{"formula": "NpPt2", "sg": "Fd-3m, no. 227", "xc": "PET-OMat-S (machine-learned potential)", "longitudinal sound speed in the polycrystalline material [km s⁻¹]": 3.530, "aggregate shear-wave velocity VS [km s⁻¹]": 1.759, "Debye characteristic temperature from elastic data [K]": 220.3}
{"formula": "ordered Ga0.25Al0.75Sb0.25P0.25As0.5", "sg": "Imm2, no. 44", "case": "Imm2 order with 100% unlike pairs", "xc": "HSE", "formation energy [eV/atom]": -0.49}
{"formula": "BiLu2O2", "sg": "I4/mmm, no. 139", "xc": "r²SCAN", "density of states N(E) averaged over approximately EF ± 0.2 eV [states/eV per atom]": 0.109}
{"formula": "krypton", "sg": "P6_3/mmc, no. 194", "case": "-1% uniaxial strain along [1-100]", "xc": "HSE06+D3", "calculated Eg (direct) [eV]": 8.640, "experiment": "unstrained Kr (solid, Fm-3m): band gap 11.6 eV (single crystal)"}
{"formula": "MgV2O5", "sg": "Cmcm", "case": "+1.2% uniaxial strain along [001]", "xc": "r²SCAN", "remark": "doubtful", "electron effective mass [m_0]": 2.63}
{"formula": "AgCa4N2Ti", "sg": "Amm2, no. 38", "xc": "r²SCAN", "volume [Å³ per atom]": 21.8}
{"formula": "CoIr5Ta2", "sg": "Amm2, no. 38", "case": "-1% biaxial strain in the (001) plane", "xc": "PET-OMat-S (machine-learned potential)", "strain energy [meV/atom]": 5.381, "average in-plane normal stress (+ tensile, − compressive) [GPa]": -5.862}
{"formula": "MnNiCl6", "sg": "P-31m", "xc": "MS2", "net magnetization [μB/atom]": 0.63}